formula & symmetry & case & functional & remark & result & lab value \\
\hline
Ca2PtAu & P21/m & (010) face, t_film = 6.6 Å & r2SCAN & - & ⟨d_NN⟩ 2.881 Å; distance between the top and bottom atomic planes of the slab 4.356 Å; shortest interatomic distance 2.777 Å & - \\
HfTi2O6 & P1 & neutral Li interstitial, 36-atom cell & r²SCAN+rVV10 & - & total spin magnetic moment of the cell 1 μ_B; largest local spin magnetic moment μ_spin 0.407 μ_B & - \\
Cu2SbTe3 & Cc & (010) face, t_film = 14.7 Å & r2SCAN & - & work function 5.02 eV & - \\
Y2Sc5InN8 & C2/m & neutral Sc vacancy (site 3 of 3), 32-atom cell & r2SCAN & - & mean outward relaxation of the nearest neighbours around the defect 0.175 Å; max. displacement of host atoms 0.210 Å & - \\
CaNi3Cu2 & P6/mmm & substitutional gold impurity at the nickel site (AuNi), on 1 of 18 sublattice sites & LDA & - & N(E) within ~0.4 eV of E_F 0.934 states/eV per atom & - \\
SiSn & Fmmm & (001) surface, 21.9 Å film, hydrogen-capped & TM & - & N(E) within ~0.2 eV of E_F 0.055 states/eV per atom & - \\
Hf3Rh2In3 & P31m & substitutional tin impurity at the indium site (SnIn), on 1 of 18 sublattice sites & SCAN+rVV10 & - & N(E) within ~0.4 eV of E_F 0.399 states/eV per atom & - \\
Co4Ni & Immm & (010) face, t_film = 3.5 Å & PET-OMat-S (machine-learned potential) & - & surface formation energy 2.52 J m-2 & - \\
LaTl5S4 & P-1 & neutral Li interstitial, 30-atom cell, from the pure elements & PBEsol & - & E_f -0.85 eV & - \\
W2VSnS8 & Imm2 & - & HSE06+D3(BJ) & - & N(E) within ~0.4 eV of E_F 0.136 states/eV per atom; spin polarisation of the electronic states near the Fermi level 37.89 %; largest local spin magnetic moment μ_spin 1.287 μ_B & - \\
Ti3Zn3N & Fd-3m & Cd substituting for Zn (12-fold site), 1 in 12 & optB88-vdW & - & N(E) within ~0.4 eV of E_F 0.732 states/eV per atom & - \\
ordered Ge2.5Si4.5C & Pmm2 & neutral silicon monovacancy (VSi) (site 6 of 6), 32-atom supercell & r2SCAN & - & mean outward relaxation of the nearest neighbours around the defect -0.166 Å; max. displacement of host atoms 0.217 Å & - \\
Fe2Co2Ge & - & (0001)-oriented film, roughly 12 angstroms thick, using the ordered phase's crystallographic axes, outermost iron atoms replaced by ruthenium & PBEsol & - & ⟨d_NN⟩ 2.402 Å; separation of the outermost nuclei along the surface normal 11.42 Å; separation between a replacement atom and the closest atom in the rest of the thin film 2.421 Å & - \\
Ta3Mo & Pmma & (100) face, t_film = 9.2 Å & PET-OMat-S (machine-learned potential) & - & surface formation energy 2.40 J m-2 & - \\
chalcopyrite AgAlSe2 & - & substitutional cobalt impurity at the aluminum site (CoAl), on 1 of 8 sublattice sites & r2SCAN & doubtful: two programs disagree under PBEsol & unit-cell edge length c 10.93 Å & - \\
NaBaHgBi & F-43m & (110) face, t_film = 11.3 Å & HSE06 & - & surface formation energy 0.35 J m-2 & - \\
Te2As2Se & R-3m & free-standing 2D crystal, number of layers: 2 & HSE03 & - & calculated band gap E_g 0.96 eV & bulk Te2As2Se (amorphous): optical gap 0.89 eV (optical absorption edge) \\
MgZrSn & P4/nmm & (001) face, t_film = 7.8 Å & HSE12 & - & work function 4.29 eV & - \\
MgZn2O3 & P-3m1 & (11-20) surface, 9.0 Å film & TM & doubtful: it includes the strain energy of another functional's geometry & surface formation energy 2.03 J m-2 & - \\
KBr & R3m & - & PET-OMAD-S+D3(BJ) (machine-learned potential) & - & bulk elastic modulus 18 GPa & KBr (rocksalt, Fm-3m): bulk modulus 14.8 GPa (293 K) \\
Mg4CuSe5 & Immm & - & PBEsol+DMFT & - & calculated band gap E_g 0.00 eV & - \\
Cs2Pb2STe2 & C2/m & (010) face, t_film = 7.9 Å & HSE06 & - & ionization potential (IP) 4.35 eV & - \\
BaSn2Te3 & P-1 & - & PBEsol & doubtful & effective mass of electrons 0.16 m0 & - \\
Ta2MoPd & P4/mmm & (110) face, t_film = 9.1 Å & HSE06 & doubtful: it includes the strain energy of another functional's geometry & surface formation energy 2.35 J m-2 & - \\
Cd6TeS4Se & Cm & - & r2SCAN & doubtful & hole effective mass m_h* harmonically averaged over directions 0.393 m0 & - \\
TaGe2 & P3212 & substitutional antimony impurity at the germanium site (SbGe), on 1 of 18 sublattice sites & r2SCAN & - & substitutional energy 0.99 eV & - \\
Sr3MnSnO7 & I4mm & - & r²SCAN+rVV10 & not the ground state & net spin moment 0.25 μ_B/atom & - \\
BaPt4In & F-43m & neutral platinum monovacancy (VPt), 24-atom supercell, elemental reference states & PET-MAD-S 1.6 (machine-learned potential) & - & E_f 0.87 eV & - \\
Nb2Cr3Si & P63/mmc & substitutional tantalum impurity at the niobium site (TaNb), Ta doping level: 8.33% & BEEF-vdW & - & N(E) within ~0.4 eV of E_F 0.631 states/eV per atom & - \\
Au8Ag3Ga2 & Cmmm & (110) face, t_film = 20.9 Å & r2SCAN & - & work function 4.66 eV & - \\
CuBiSF2 & Cmcm & (110) face, t_film = 3.7 Å & HSE06 & - & calculated band gap E_g 3.61 eV & - \\
Hf3NbC2Si2 & P3m1 & neutral niobium on the hafnium site (NbHf) (site 1 of 3), 32-atom supercell, elemental reference states & optB88-vdW & doubtful: it includes the strain energy of another functional's geometry & E_f 0.55 eV & - \\